Simulation summary

Calculations on Sn2SSe3 (P3m1) with LDA yield an enthalpy of formation of -0.2 eV/atom.
With HSE06, we obtain for Rb2CaBr4 (I4/mmm) an enthalpy of formation of -2.1 eV/atom.
Calculations on Pd2CuSn (Fm-3m) with RPA@r2SCAN yield an enthalpy of formation of -0.5 eV/atom.
Calculations on Ca3MgFe2O9 (P-3m1) with PBEsol yield an enthalpy of formation of -2.1 eV/atom.
Calculations on Sc4PtAuAg6 (I4mm) with r²SCAN yield an enthalpy of formation of -0.5 eV/atom.
With r2SCAN+D3(BJ), we obtain for Zr3Se2 (I4/mmm) an enthalpy of formation of -1.2 eV/atom.
With r²SCAN, we obtain for Co2CuAl4 (R-3m) an enthalpy of formation of -0.4 eV/atom.
With PET-OMat-S (machine-learned potential), we obtain for FePt4Pd4 (I4/mmm) an enthalpy of formation of -0.1 eV/atom.